Simulation summary

Within DFT-r2SCAN, a neutral Te interstitial in Mo4STe7 [P3m1] (36-atom cell) is found to have a net spin magnetic moment per cell of 0.099 μ_B and a maximum local spin moment of 0.061 μ_B.
Pb substituting for Bi (site 2 of 2) in NiBi2TiS6 [R3] (1 in 8) was studied in DFT-PBEsol (remark: not the ground state), where its net spin magnetic moment per cell equals 7 μ_B and its maximum local spin moment equals 1.032 μ_B.
Mn on the Zn site (site 4 of 4) in ordered Mg₀.₂Zn₀.₈O [R3m, no. 160] (1 out of 12) was studied in DFT (LDA), where its net spin magnetic moment per cell equals 4.938 μ_B and its maximum local spin moment equals 4.600 μ_B.
Zn on the Sc site in GaO₃Sc [R3c, no. 161] (1 out of 8) was studied in DFT-PBEsol, where its net spin magnetic moment per cell equals 1 μ_B and its maximum local spin moment equals 0.109 μ_B.
Within rSCAN, N on the O site (site 3 of 5) in Ba₂O₉SrTi₃ [Amm2, no. 38] (dopant: N, 5.56%) is found to have a net spin magnetic moment per cell of 1 μ_B and a maximum local spin moment of 0.546 μ_B.
Within rSCAN, a neutral vacancy on the Cd sublattice (site 1 of 4) in Cd₂HgS₃ [P3m1, no. 156] (36-atom supercell) (remark: doubtful: the moment doesn't fit the electron count, so bands are partly filled on this k-mesh) is found to have a net spin magnetic moment per cell of 1.038 μ_B and a maximum local spin moment of 0.158 μ_B.
A neutral vacancy on the Bi sublattice (site 1 of 2) in a sheet of Bi₂InSbTe₆ (20-atom supercell) was studied in DFT-PBEsol (remark: doubtful), where its net spin magnetic moment per cell equals 0.312 μ_B and its maximum local spin moment equals 0.029 μ_B.
Within PBE+D3(BJ), V substituting for Ti in TiSn2S6 [P-3m1] (1 in 4) (remark: doubtful) is found to have a net spin magnetic moment per cell of 1 μ_B.